Within DFT-r2SCAN, open-framework Si (Si24) (Cmcm) (remark: without LO-TO splitting) is found to have a highest Γ-point phonon frequency of 537 cm^-1. Experiment gives Si (diamond, Fd-3m) a highest zone-centre phonon of 519.5 cm⁻¹ (Raman).